Computed values

r2SCAN+SOC run on Sc3HfCu2 in P4/mmm finished: mean density of states in a window of roughly ±0.2 eV centred on EF = 0.823 states/eV per atom
r2SCAN+rVV10 run on B₁₂U in Fm3̄m, (001) slab, d_slab = 7.4 Å finished: mean density of states in a window of roughly ±0.2 eV centred on EF = 0.536 states/eV per atom
r²SCAN run on CaRuSn, (100)-oriented film, film thickness ~9 Å, plane indexed on the ordered lattice, Sr replacing the outermost Ca atoms finished: mean density of states in a window of roughly ±0.2 eV centred on EF = 0.592 states/eV per atom
r²SCAN run on N₄Nb₂VZr in Imm2, (100) slab, d_slab = 4.5 Å finished: mean density of states in a window of roughly ±0.2 eV centred on EF = 0.739 states/eV per atom
HSE run on Zr2Al3 in P4/m, (110) surface, 9.4 Å film finished: mean density of states in a window of roughly ±0.2 eV centred on EF = 0.505 states/eV per atom
r²SCAN run on CoCuNi in P4/nmm, (100) slab, d_slab = 3.7 Å finished: mean density of states in a window of roughly ±0.2 eV centred on EF = 0.732 states/eV per atom, degree of spin polarisation around EF = -57.26 %, maximum spin magnetic moment on a single atom = 2.061 μB
r²SCAN run on Sc₃Se₂Si in C2/c, (010) slab, d_slab = 11.4 Å finished: mean density of states in a window of roughly ±0.2 eV centred on EF = 0.541 states/eV per atom
GGA-PBEsol run on InScTe₂ in R3̄m finished: mean density of states in a window of roughly ±0.2 eV centred on EF = 0.228 states/eV per atom, average Fermi velocity = 3.164 10⁵ m/s, G_VRH = 24.66 GPa, polycrystalline Young's modulus (Hill) = 60.77 GPa, elastic constant C11 = 67.64 GPa, elastic constant C12 = 18.03 GPa
r²SCAN run on AsMgPd₂, (001)-oriented film, approximately 8 Å thick, indexed in the unit cell of the ordered structure finished: mean density of states in a window of roughly ±0.2 eV centred on EF = 0.446 states/eV per atom
HSE run on Sc5ZrRh6 in Cmmm, (010) surface, 6.7 Å film finished: mean density of states in a window of roughly ±0.2 eV centred on EF = 0.544 states/eV per atom
vdW-DF-C09 run on CaZr4Zn5 in P4/mmm, (110) surface, 4.7 Å film finished: mean density of states in a window of roughly ±0.2 eV centred on EF = 1.076 states/eV per atom
HSE run on La3Pt2NiZnSn2 in Amm2, (010) surface, 12.9 Å film finished: mean density of states in a window of roughly ±0.2 eV centred on EF = 0.537 states/eV per atom
EV93 run on Fe₂IrRh₆ in C2/m, (001) slab, d_slab = 19.3 Å finished: mean density of states in a window of roughly ±0.2 eV centred on EF = 1.352 states/eV per atom, degree of spin polarisation around EF = 14.92 %, maximum spin magnetic moment on a single atom = 3.121 μB
GGA-PBEsol run on HfN₂Zr in P6₃/mmc, (112̄0) slab, d_slab = 7.9 Å finished: mean density of states in a window of roughly ±0.2 eV centred on EF = 0.380 states/eV per atom
mBEEF run on L21 AlNi₂V finished: mean density of states in a window of roughly ±0.2 eV centred on EF = 0.762 states/eV per atom, average Fermi velocity = 2.744 10⁵ m/s
WC run on In₆Pd₄Sr in I4̄2m, (001) slab, d_slab = 10.0 Å finished: mean density of states in a window of roughly ±0.2 eV centred on EF = 0.594 states/eV per atom